Computed values

crystal, space group, system, theory, result, lab value
Rb2PbCd2Se4 (rubidium lead cadmium selenide), "C2/m, #12", "ε = +3% along [010], all other strain components zero", DD-RSH-CAM, calculated band gap E_g 2.42 eV, -
ZrRhNiCu intermetallic, "Pmmm, #47", under uniaxial strain of +3% in the [001] direction, SG4, density of electronic states g(E) within roughly 0.2 eV on either side of the Fermi level 0.226 states/eV per atom; mean Fermi speed 3.595 10⁵ m/s; strain energy 6.636 meV/atom; axial stress under uniaxial loading (tensile positive) 5.458 GPa, -
VGaF6 (vanadium gallium fluoride), "R-3, #148", biaxially strained by +2.25% in the (0001) plane, r2SCAN, lowest zone-center optical phonon frequency (negative if imaginary) 119.3 cm-1, -
CaMnCl6 (calcium manganese chloride), "C2, #5", -, r2SCAN+rVV10, average electron effective mass 1.66 mₑ, -
Cs2Sr2PBi, P4mm, -, PBEsol, largest normal-mode wavenumber at the simulation cell's Brillouin-zone center 188.3 cm-1, -
AgAlSe2 (silver aluminum selenide), "P-4m2, #115", -, r2SCAN, D_calc 4.943 g/cc; average nearest-neighbour interatomic distance 2.473 Å; unit cell dimension a 3.940 Å; unit cell dimension c 6.335 Å; smallest separation between any silver atom and another atom 2.650 Å, "AgAlSe2 (chalcopyrite, I-42d): density 5.07 g/cm³ (X-ray)"
RbMg3ZnPAs2, "Pmm2, #25", constrained to the CsMg3ZnPAs2 lattice, SCAN0, calculated band gap E_g 2.67 eV, -
Hg4SSeTe2, P3m1, -, r2SCAN, formation energy from the elements -0.19 eV per atom, -